Simulation summary

Formula & Symmetry & Case & Functional & Remark & Result \\
\hline
CdI2-type hafnium(IV) sulfide & - & - & PBE+D3(BJ) & - & mean atomic volume 21.5 Å3/atom \\
cesium tetrabromopalladate (Cs2PdBr4) & No. 123 & Te substitutional on Br (Te_Br), 1-in-16 replacement & DFT (PBEsol) & - & lattice parameter a 7.635 Å; cell parameter along the c axis 4.929 Å; mean shortest interatomic distance from the doping site 2.503 Å; per-atom volume change ΔV/V_0 0.653 % \\
tausonite (strontium titanium oxide) & - & La substitutional on Sr (La_Sr), 1-in-8 replacement & r2SCAN meta-GGA & - & lattice parameter a 3.916 Å; per-atom volume change ΔV/V_0 0.242 % \\
TiGeSi (001) surface & No. 15 & film thickness 10.9 Å & DFT (PBE) & - & surface energy per unit area 1.65 J m-2 \\
AuCu3Sn4 & P-3m1 & Mn substituting for Cu (next to 1 Au, 1 Cu and 6 Sn), 1 in 12 & r²SCAN+rVV10 & doubtful: it includes the strain energy of another functional's geometry & substitution energy 0.14 eV \\
Ni2O3 & R-3c & - & DFT (PBE) & - & mean density of states in a window of roughly ±0.4 eV centred on E_F 0.670 states/eV per atom; spin polarisation near the Fermi level 7.64 %; maximum local spin moment 0.403 Bohr magnetons \\
IrSbTe (100) surface & No. 29 & film thickness 9.6 Å & DFT (PBE) & doubtful: the gap is so narrow that the bands may be crossed or inverted & calculated direct band gap 0.319 eV \\
Ti2CO & No. 166 & - & MACE-MPA-0 (machine-learned potential) & - & mean atomic volume 10.1 Å3/atom \\
germanium carbide (GeC) & No. 187 & neutral native Ge interstitial (Ge_i), supercell of 36 atoms & DFT (PBE) & - & calculated energy gap between occupied and unoccupied states 0.119 eV \\
LaYGa2O6 & No. 155 & - & DFT (PBE) & - & mean atomic volume 11.8 Å3/atom \\
LaYO2I2 & No. 74 & sheet, layer number N = 1 & PBE+D3(BJ) & - & calculated VBM–CBM gap 3.58 eV \\
hafnium zirconate (HfZrO4) & No. 115 & neutral native Zr interstitial (Zr_i), 24-atom supercell, referenced to the pure elements & r2SCAN meta-GGA & doubtful: it includes the strain energy of another functional's geometry & energy of formation 4.21 eV \\
zinc-blende cadmium(II) telluride & - & Zn substitutional on Cd (Zn_Cd), 1-in-16 replacement & DFT-LDA & - & substitution energy -0.01 eV \\
MoReSe4 & Pmma & - & DFT-LDA & - & calculated VBM–CBM gap 0.00 eV \\
IrPtSi2 & P21/m & - & PET-MAD-S 1.6 (machine-learned potential) & - & lowest zone-center optical phonon frequency (negative if imaginary) 62.73 cm^-1 \\
Ca4As2Se & P-6m2 & - & SevenNet-0 (machine-learned potential) & - & ΔH_f -1.27 eV atom⁻¹ \\